DFT results

c-BN, C–C defect pair (C_N–C_N), charge +1, spin 1/2, about C2v symmetry, nucleus: B with 4 N at 1.54 to 1.56 Å, 3.83 Å from the atom with the most spin, mean of 2 alike; DD-PBE0 on HSE06 geometries; isotropic component of the boron-11 hyperfine interaction: 1.91 MHz; A_dip(¹¹B) (A∥ = A_iso + 2A_dip): 2.06 MHz; nuclear quadrupole coupling constant of ¹¹B: 0.10 MHz; integrated spin magnetization in the atom's Voronoi volume: 0.012 electrons